Calculated properties

Calculations on the point defect N(O) in bixbyite diindium trioxide (charge +2, spin 1/2, about C1 symmetry, nucleus: In with 5 O at 2.11 to 2.23 Å and 1 N at 2.32 Å, 2.32 Å from the atom with the most spin) with HSE06 hybrid DFT (remark: the isotropic part lacks core polarization) yield an isotropic ¹¹⁵In hyperfine coupling a of -99.7 MHz and an axial ¹¹⁵In hyperfine coupling b (A∥ = a + 2b) of 2.63 MHz.